{"compound": "NbTa2B2", "space_group": "P4/mbm, #127", "method": "DFT-r2SCAN", "Im ε_inter at ħω = 0.5 eV": 36, "Im ε_inter at ħω = 0.75 eV": 33, "Im ε_inter at ħω = 1 eV": 34, "Im ε_inter at ħω = 1.25 eV": 35, "Im ε_inter at ħω = 1.5 eV": 28, "Im ε_inter at ħω = 2 eV": 23}
{"compound": "Hf2In5", "space_group": "P4/mbm", "method": "DFT-r2SCAN", "Im ε_inter at ħω = 0.5 eV": 61, "Im ε_inter at ħω = 0.75 eV": 40, "Im ε_inter at ħω = 1 eV": 40, "Im ε_inter at ħω = 1.25 eV": 31, "Im ε_inter at ħω = 1.5 eV": 29, "Im ε_inter at ħω = 2 eV": 21}
{"compound": "La2IrPt3Al4", "space_group": "P-4m2", "method": "DFT-r2SCAN", "Im ε_inter at ħω = 3 eV": 8.6, "Im ε_inter at ħω = 5 eV": 7.8}
{"compound": "Al6VZr", "space_group": "P4/mmm, #123", "method": "DFT-r2SCAN", "Im ε_inter at ħω = 0.5 eV": 32, "Im ε_inter at ħω = 0.75 eV": 27, "Im ε_inter at ħω = 1 eV": 19, "Im ε_inter at ħω = 1.25 eV": 20, "Im ε_inter at ħω = 1.5 eV": 25, "Im ε_inter at ħω = 2 eV": 21}